{"compound": "romarchite (tin(II) oxide)", "system": "Y(Sn)–Y(Sn) complex, charge 0", "method": "r²SCAN", "remark": "such values missed their lab check, which had only other elements", "initial-state Sn 3d binding-energy shift from the perfect crystal (one atom 1.8 Å from the defect's centre) [eV]": -0.08, "initial-state Sn 3d binding-energy shift from the perfect crystal (one atom 3.8 Å from the defect's centre) [eV]": -0.05, "initial-state Sn 3d binding-energy shift from the perfect crystal (one atom 4.5 Å from the defect's centre) [eV]": -0.12, "initial-state Sn 3d binding-energy shift from the perfect crystal (one atom 4.7 Å from the defect's centre) [eV]": 0.15, "initial-state Sn 3d binding-energy shift from the perfect crystal (one atom 5.2 Å from the defect's centre) [eV]": -0.06}